{"formula": "three-coordinated Si bonded to one Ge, one O and one Si near the interface of HfO2/SiO2 on Si0.5Ge0.5(001) biaxially strained to Si", "case": "0.7 Å into the Si0.5Ge0.5 from interface 1, the upper (001) face of Si0.5Ge0.5 against SiO2, total charge 0, reaction: Si• + NH3 → Si-NH2 + H", "xc": "LC-ωPBE", "remark": "one path at one site in one model; the released atom ends up bonded, not free; more than one step, with one saddle converged; not checked against measurements", "energy of the transition state relative to the neutral dangling bond alone and NH3 in the gas [eV]": 1.29}
{"formula": "near-interface Ge dangling bond (back bonds: 2 Ge, 1 O) in SiO2 on Ge(001)", "case": "0.6 Å into the Ge from interface 1, total charge 0, reaction: Ge• + NH3 → Ge-NH2 + H", "xc": "HISS", "remark": "one path at one site in one model; the bonds that change differ from those named; the released atom ends up bonded, not free; not checked against measurements", "energy of the transition state relative to the neutral dangling bond alone and NH3 in the gas [eV]": 1.84, "energy of the final state relative to the neutral dangling bond alone and NH3 in the gas [eV]": 1.45}